Calculated properties

vdW-DF2 gives TaW₄Ru (Cmm2) a calculated bandgap energy of 0.00 eV.